Computed values

Crystal & System & Theory & Remark & Result \\
\hline
ruthenium (0001) bearing a complete H adlayer in the fcc positions & surface Ru atom (bonded to 2 H and 9 Ru; level with the adsorbate-free surface's top heavy atom) beside reacted CF (turned into CHF (with H from the slab, on Ru)), adsorption density 0.99 nm⁻² & PBEsol ΔSCF on r2SCAN+rVV10 geometries & its lab check passed, but had no case like this; other products may be lower & Ru 3d5/2 binding energy (referenced to the Fermi level, calibrated to one measured line) 279.82 eV; Ru 3d5/2 binding energy shift relative to the substrate peak -0.18 eV \\
pristine RuAl (110) facet & surface Ru atom (bonded to 6 Al and 4 Ru, and to Cl of the adsorbate; 0.1 Å above the adsorbate-free surface's top heavy atom) beside intact adsorbed SiH3Cl, adsorption density 1.00 nm⁻² & r2SCAN ΔSCF on r2SCAN+rVV10 geometries & its lab check passed, but had no case like this; its calibration, in a metal, may not carry over; at best metastable, as a reacted form is lower & Ru 3d5/2 binding energy (referenced to the Fermi level, calibrated to one measured line) 278.72 eV \\